formula; system; method; minimum Cu–S separation [Å]; distortion energy of the sheet [eV]
one Cu atom on free-standing monolayer 1H-MoS2 with Nb in place of one Mo; at the transition state for passing through; r2SCAN+rVV10; 2.42; 2.76